When VRb₂F₄ in I4/mmm is calculated with r2SCAN+U, the volume is 17.2 A^3/atom. We ran r2SCAN+rVV10 on SrCsAsS₄ in P2₁/m and found that its volume is 29.2 A^3/atom. When CuRb₅Sb₂ in R-3m is calculated with r2SCAN+rVV10, the volume is 38.8 A^3/atom. When Sn₄In₉S₁₇ in Pbam is calculated with r2SCAN, the volume is 22.4 A^3/atom.